Calculated properties

Q: What does rev-vdW-DF2 give for the band of the C-H stretch of CH3 bonded to N (one mode per cell) at the reacting site after the step B-O-H* + Hf(NMe2)4 → B-O-Hf(NMe2)3* + HNMe2 (earlier: BCl3 binds at O-H and loses Cl as HCl, then H2O replaces the grafted group's Cl with OH, releasing HCl (twice)) on α-cristobalite SiO₂(101) slab bearing 4.9 single silanols (≡Si-OH) per square nanometer of surface (cell area 1.6 nm²) (remark: not checked against measurements; the product may have lower forms)?
A: The IIR per cell (E ⊥ surface) is 2.1 km/mol.

Q: What does PBEsol give for the band of the antisymmetric deformation of CH3 bonded to N (mixed with the umbrella of CH3 bonded to N; the higher in wavenumber of 2 such; 15 modes per cell) at the reacting site after the step Ti(NMe2)4 → Ti(NMe2)3* + NMe2* on bare Ru(0001) (1.0 nm² cell) (remark: not checked against measurements; the product may have lower forms)?
A: The IIR per cell (E ⊥ surface) is 13 km/mol.

Q: What does r²SCAN+rVV10 give for the band of the wag of BH2 bonded to Si (one mode per cell) at the reacting site after the step BH3(g) → BH2* + H* (at two neighbouring top atoms (bare Si and bare Si)) on Si(111) covered with hydrogen except at the reacting site (cell area 1.2 nm²) (remark: not checked against measurements; the product may have lower forms)?
A: The IIR per cell (E ⊥ surface) is 3.3 km/mol.

Task: estimate the rev-vdW-DF2 result for the band of the Mo-Cl stretch of Cl bonded to Mo (mixed with the Hf-O stretch of O bonded to Hf and Mo; one mode per cell) at the reacting site before the step O-MoO2Cl* + H2O → O-MoO2(OH)* + HCl (earlier: MoO2Cl2 binds at O-H and loses Cl as HCl) on hydroxylated monoclinic HfO2(-111), with 2.3 terminal OH and 2.3 bridging OH per nm² (1.3 nm² cell) (remark: not checked against measurements).
Answer: IIR per cell (E ⊥ surface) 3.4 km/mol

Q: What does PBEsol give for the band of the bend of OH bonded to two Zn (the lower in wavenumber of 2 such; one mode per cell) at the reacting site after the step O-H* + O-AlCl2* → (O)2AlCl* + HCl (earlier: AlCl3 monomer binds at O-H and loses Cl as HCl) on amorphous InGaZnO₄ with a surface OH density of 6.9 nm⁻² (cell area 1.2 nm²) (remark: not checked against measurements; one small patch, and a learned potential made the glass; other bonds also changed, which the equation doesn't show; the product may have lower forms; rough, from few k-points)?
A: The integrated IR absorption intensity per cell, summed over both in-plane polarisations is 220 km/mol.

Q: What does PBEsol give for the band of the N-H stretch of weakly hydrogen-bonded NH2 bonded to Hf and Si (the higher in wavenumber of 2 such; one mode per cell) at the reacting site after the step N-H* + HfBr4 → N-HfBr3* + HBr on β-Si₃N₄(0001) with 6.0 NH₂/nm² and 6.0 NH/nm² (cell area 1.5 nm²) (remark: not checked against measurements; the product may have lower forms)?
A: The IIR per cell (E ⊥ surface) is 4.2 km/mol.